Crystal  Symmetry  System  Method  Remark  Result
monoclinic HfO₂  -  hydrogen–yttrium defect pair (Hᵢ–Y(Hf)), charge +1, spin 1/2, about C1 symmetry, nucleus: O with 3 Hf at 2.05 to 2.14 Å, 2.68 Å from the atom with the most spin  PBEsol on HSE06 geometries  -  isotropic part of the ¹⁷O hyperfine tensor -2.40 MHz; ¹⁷O anisotropic hfi parameter (A∥ − a)/2 -9.35 MHz; ¹⁷O quadrupole coupling constant -0.08 MHz; integrated spin magnetization in the atom's Voronoi volume 0.059 electrons
amorphous AlOF  -  ligand transfer F* + Ga(NMe2)3 → NMe2* + GaF(NMe2)2, which hands NMe2 to a top Al atom (originally bonded to 4 F and 2 O), 1.39 nm² cell  r2SCAN+rVV10  one site of one small amorphous model; the starting site has a lower form  zero-point correction to the activation barrier from the adsorbed state 0.01 eV; zero-point energy correction to the transition-state energy, relative to the separated reactants 0.01 eV; zero-point vibrational energy correction to the adsorption energy before reaction 0.01 eV; reaction ZPE change, ΔZPE_rxn (separated products minus separated reactants) 0.03 eV
α-Al₂O₃  R-3c  tellurium on the oxygen site (TeO), total magnetic moment 1 μB for q = +5 and 0 μB for q = +4, metastable configuration at q = +4  DD-r2SCAN  it has rearranged away from the named sites; an unsure charge correction; such values missed their lab check  PL FWHM (0 K, electron capture, initial charge +5) 0.63 eV; free-to-bound emission linewidth at 0 K (hole capture in charge state +4) 0.67 eV
clean rutile TiO₂(110) slab  -  ordered monolayer of the carboxylic acid C5H10O2 (R-COOH → RCOO* + H*, R = butyl, H* on a surface anion), molecules packed at 5.23 per nm², 2 to a cell  rev-vdW-DF2  this kind of calculation missed its lab check; sensitive to the slab's thickness; such changes were mostly too negative; not every molecule is bonded to the surface; protons moved, so the layer isn't quite the equation's product  ΔΦ (vacuum level shift, no band bending) -2.05 eV
rhombohedral ZnInGaO₄  R3m  yttrium on the indium site (YIn), BTE-RTA at 300 K, ordered configuration, neutral defect density 1 × 10^20 cm^-3  PBEsol (partly with r2SCAN force constants) + T-matrix and Boltzmann transport  the same calculation in r2SCAN missed its lab check; the real, disordered material conducts heat much less well  cutoff phonon mean free path for 50% accumulation of κ_lat 150 nm
an O vacancy near the interface of SiO2 on the polar faces of 4H-SiC  -  3.5 Å into the amorphous SiO2 from interface 1, the Si face, (0001), of 4H-SiC against SiO2, total charge 0, reaction: Si-Si + a free H atom → Si• + H-Si, or a bridge of H  r²SCAN  one path at one site in one model; the products have a lower arrangement; not checked against measurements  final-state energy vs. neutral site plus a gas-phase H atom -1.80 eV
strontium-doped HfO₂, antipolar orthorhombic phase (Pbca), 6.25% of cation sites doped, 3.12% of oxygen sites vacant as compensation  -  coherent with the (111) plane of the polar phase at 0% biaxial strain, in its own most stable orientation, one SQS supercell (Hf₃₀Sr₂O₆₂)  LDA  not checked against measurements  smallest of the three pseudocubic lattice parameters 4.980 angstrom; intermediate pseudocubic lattice parameter 5.073 angstrom; largest of the three pseudocubic cell lengths 5.200 angstrom
AlN  P6₃mc  ordered alloy with Te substituting for 1 of 8 N atoms, B4 parent lattice, cell formula Al₈N₇Te, cell symmetry P3m1, total charge 0, tensile axis [0001], uniaxial stress conditions  r²SCAN  the structure may change to another form before the highest stress  true tensile stress at 9.4% strain 22.3 GPa; true tensile stress at 10% strain 14.3 GPa; true tensile stress at 12.5% strain 18.6 GPa; true tensile stress at 15% strain 22.1 GPa; true tensile stress at 17.5% strain 24.4 GPa; true tensile stress at 19% strain 24.7 GPa